Computed values

amorphous In-Ga-Zn oxide (In:Ga:Zn = 2:1:2), O atom (bonded to 2 In and 2 Zn; 3.71 Å from the defect) at an O vacancy holding one H (charge -1; as H on metal; the missing O was bonded to 1 Ga and 3 Zn; nearest metals Zn at 1.7 Å, Ga at 2.1 Å, Zn at 2.5 Å, Zn at 2.8 Å and In at 2.8 Å)
functional: HSE06 on r2SCAN geometries
remark: such values missed their lab check; a learned potential made the glass; it may ionize in a larger cell; metals trap two of the electrons, and in HSE06 such forms are almost never as stable as charge +1
nuclear quadrupole coupling constant C_Q of ¹⁷O: 1.31 MHz

monoclinic ZrO2 [P21/c, monoclinic], vanadium incorporated on the zirconium sublattice, μ_tot(q = 0) = 1 μB, μ_tot(q = -1) = 2 μB
functional: HISS
offset ΔQ of the potential energy curve minima for charge states 0 and -1: 2.91 amu^½ Å
largest atomic displacement between the 0 and -1 charge states: 0.22 Å

reaction NiCp(NO)* → Ni(cyclo[CCHCHCHCH])(NO)* + H* on Ni/Si-terminated NiSi(111) precovered with 2.6 Si per nm², supercell area of 1.16 nm²
functional: optB88-vdW//rev-vdW-DF2
remark: the same calculation in rev-vdW-DF2 missed its lab check on clean surfaces' barriers; an adsorbed state may be short-lived
intrinsic activation energy of the surface step, from the adsorbed reactant: 1.34 eV

Ru2Al3 [I4/mmm], W migration by the vacancy mechanism, on Al's site, paired with a vacancy of Al
functional: PBEsol on r2SCAN geometries
remark: not checked against measurements; activation energies built on it missed their lab check
in-plane migration barrier, (001) plane: 1.56 eV
upper limit on the migration energy for diffusion in all three dimensions: 3.81 eV
highest saddle-point energy for solute jumps, relative to the most stable solute–vacancy pair: 1.56 eV

a shorted capacitor of polar (Pca21) ZrO2 (001) between W(110) electrodes, 8 cation planes thick, bcc W strained to fit the film, abrupt single-domain model, polarization counted from cubic fluorite, with 1/2 O added and 1/2 H added for each outermost cation at its top interface, polarized toward the top interface
functional: r2SCAN+rVV10
remark: not checked against measurements
polarisation along the film normal at mid-thickness as a proportion of its bulk value: 94 %

CuAl2 [I4/mcm, tetragonal], S at a vacancy of Al near Al on Cu's site
functional: DFT (r2SCAN)
defect relaxation volume (192-site supercell): 14.1 Å3
d_min(defect–Al): 2.34 Å

beta-Ga2O3, complex formed by an oxygen self-interstitial and tin incorporated on the gallium sublattice (O(i)–Sn(Ga)), charge 0, spin 1/2, on the Ga site with 6 O at a mean 2.00 Å, about C1 symmetry, nucleus: Sn with 7 O at 2.04 to 2.20 Å, part of the defect, 2.2 Å from the atom with the most spin
functional: hybrid DFT (HSE06)
remark: this charge is never the stable one; the isotropic part lacks core polarization
a_iso(¹¹⁹Sn): 380 MHz
anisotropic ¹¹⁹Sn hyperfine coupling constant b (A∥ = a + 2b): 12.6 MHz

rutile SnO2 [P42/mnm, tetragonal], palladium incorporated on the tin sublattice (Pd(Sn)), charge +1, spin 1/2, about C2v symmetry, nucleus: Sn with 6 O at 2.05 to 2.10 Å, 5.49 Å from the atom with the most spin, mean of 2 alike
functional: hybrid DFT (HSE06)
remark: the isotropic part lacks core polarization
principal ¹¹⁹Sn hyperfine coupling constant of smallest magnitude: 7.42 MHz
intermediate-magnitude principal value of the ¹¹⁹Sn hyperfine tensor: 8.05 MHz
largest-magnitude principal value of the ¹¹⁹Sn hyperfine tensor: 9.42 MHz